DFT results

| Compound | Space group | System | Functional | Remark | Average nearest-neighbor distance ⟨d_NN⟩ [angstrom] | Film thickness (nucleus to nucleus) [angstrom] | Minimum distance between any two atoms [angstrom] |
|---|---|---|---|---|---|---|---|
| Sn2Au4La3(010) slab | C2/m | 4.7 Å thick | r2SCAN | - | 2.964 | 3.136 | 2.823 |
| Au2CuZn4 | R-3m | (0001) surface, 13.6 Å film | r2SCAN | - | 2.543 | 11.53 | 2.499 |
| FeCaBaN2(010) slab | C2/m | 4.9 Å thick | r2SCAN | not the ground state | 2.072 | 2.881 | 1.806 |
| IrCa2Sr(001) slab | Cmcm | 18.4 Å thick | r2SCAN | - | 2.969 | 17.38 | 2.870 |